{"compound": "InGaZnO4 in a low-density amorphous state at 4.75 g/cm³", "system": "O atom (bonded to 1 Ga and 2 Zn; 2.88 Å from the defect) at an O vacancy holding two H (charge +2; as one H on metal and a hydroxyl; the missing O was bonded to 2 In and 1 Ga; nearest metals Ga at 1.7 Å, In at 2.0 Å, In at 2.4 Å, Ga at 3.3 Å and Zn at 3.8 Å)", "method": "r2SCAN", "remark": "not checked against measurements; a learned potential made the glass; without the cell's charged background, about 0.2 eV higher per unit of positive charge; with the core hole its sign may differ", "initial-state O 1s binding-energy shift (relative to its element's mean in the defect-free film) [eV]": 0.27, "initial-state O 1s binding-energy shift (relative to the same atom without the defect) [eV]": 0.44}
{"compound": "amorphous In-Ga-Zn oxide (In:Ga:Zn = 10:1:1)", "system": "O atom (bonded to 3 In; 2.95 Å from the defect) at an O vacancy holding one H (charge +1; as H on metal; the missing O was bonded to 4 In; nearest metals In at 2.2 Å, In at 2.2 Å, In at 2.5 Å, In at 3.1 Å and Zn at 3.4 Å)", "method": "r2SCAN", "remark": "not checked against measurements; a learned potential made the glass; without the cell's charged background, about 0.2 eV higher per unit of positive charge; with the core hole its sign may differ", "initial-state O 1s binding-energy shift (relative to its element's mean in the defect-free film) [eV]": -0.10, "initial-state O 1s binding-energy shift (relative to the same atom without the defect) [eV]": -0.10}
{"compound": "amorphous In-Ga oxide (In:Ga = 1:1)", "system": "O atom (bonded to 2 In and 2 Ga; 2.98 Å from the defect) at an O vacancy holding one H (charge +1; as H on metal; the missing O was bonded to 3 In and 1 Ga; nearest metals Ga at 1.8 Å, In at 2.3 Å, In at 2.4 Å, Ga at 3.2 Å and In at 3.3 Å)", "method": "r2SCAN", "remark": "not checked against measurements; a learned potential made the glass; without the cell's charged background, about 0.2 eV higher per unit of positive charge; with the core hole its sign may differ", "initial-state O 1s binding-energy shift (relative to its element's mean in the defect-free film) [eV]": 0.18, "initial-state O 1s binding-energy shift (relative to the same atom without the defect) [eV]": 0.04}
{"compound": "a-In–Ga–Zn–O with cation ratio In:Ga:Zn = 3:1:2", "system": "O atom (bonded to 2 In and 2 Zn; 2.84 Å from the defect) at an O vacancy holding one H (charge +1; as H on metal; the missing O was bonded to 3 In and 1 Zn; nearest metals Zn at 1.7 Å, In at 2.2 Å, In at 2.5 Å, In at 2.6 Å and In at 3.4 Å)", "method": "r2SCAN", "remark": "not checked against measurements; a learned potential made the glass; includes a lasting rearrangement of the glass; without the cell's charged background, about 0.2 eV higher per unit of positive charge; with the core hole its sign may differ", "initial-state O 1s binding-energy shift (relative to its element's mean in the defect-free film) [eV]": -0.23, "initial-state O 1s binding-energy shift (relative to the same atom without the defect) [eV]": -0.02}
{"compound": "amorphous In-Ga-Zn oxide (In:Ga:Zn = 1:2:1)", "system": "O atom (bonded to 1 In, 2 Ga and 1 Zn; 3.08 Å from the defect) at an O vacancy (charge 0; the missing O was bonded to 2 Ga and 1 Zn; nearest metals Ga at 1.5 Å, Ga at 1.6 Å, Zn at 2.1 Å, Zn at 3.4 Å and Ga at 3.5 Å)", "method": "r2SCAN", "remark": "not checked against measurements; a learned potential made the glass; with the core hole its sign may differ", "initial-state O 1s binding-energy shift (relative to its element's mean in the defect-free film) [eV]": 0.41, "initial-state O 1s binding-energy shift (relative to the same atom without the defect) [eV]": -0.20}
{"compound": "a-In-Ga-O (cation ratio In:Ga = 1:5)", "system": "O atom (neighbours Ga at 1.81 Å (which has 4 O), Ga at 1.97 Å (5 O), In at 2.10 Å (5 O); 2.43 Å from the defect) at interstitial H (charge -1; as H on metal; nearest metals Ga at 1.5 Å, Ga at 2.5 Å, In at 2.5 Å, Ga at 3.0 Å and Ga at 3.2 Å)", "method": "r2SCAN", "remark": "not checked against measurements; a learned potential made the glass; usually not the lowest form at this charge; includes a lasting rearrangement of the glass; without the cell's charged background, about 0.2 eV higher per unit of positive charge; with the core hole its sign may differ", "initial-state O 1s binding-energy shift (relative to its element's mean in the defect-free film) [eV]": -0.60, "initial-state O 1s binding-energy shift (relative to the same atom without the defect) [eV]": -0.28}
{"compound": "a-In–Ga–Zn–O with cation ratio In:Ga:Zn = 4:2:3", "system": "O atom (bonded to 1 In, 1 Ga and 1 Zn; 3.17 Å from the defect) at interstitial H (charge +1; as a hydroxyl; nearest metals Zn at 2.5 Å, Zn at 2.7 Å, Zn at 2.8 Å, In at 2.9 Å and Ga at 3.6 Å)", "method": "r2SCAN", "remark": "not checked against measurements; a learned potential made the glass; without the cell's charged background, about 0.2 eV higher per unit of positive charge; with the core hole its sign may differ", "initial-state O 1s binding-energy shift (relative to its element's mean in the defect-free film) [eV]": 0.02, "initial-state O 1s binding-energy shift (relative to the same atom without the defect) [eV]": 0.06}
{"compound": "a-In–Ga–Zn–O with cation ratio In:Ga:Zn = 2:1:2", "system": "O atom (bonded to 3 In and 1 Zn; 3.91 Å from the defect) at interstitial H (charge +1; as a hydroxyl; nearest metals In at 2.5 Å, Ga at 2.7 Å, In at 2.7 Å, In at 2.9 Å and Ga at 2.9 Å)", "method": "r2SCAN", "remark": "not checked against measurements; a learned potential made the glass; without the cell's charged background, about 0.2 eV higher per unit of positive charge; with the core hole its sign may differ", "initial-state O 1s binding-energy shift (relative to its element's mean in the defect-free film) [eV]": -0.28, "initial-state O 1s binding-energy shift (relative to the same atom without the defect) [eV]": 0.14}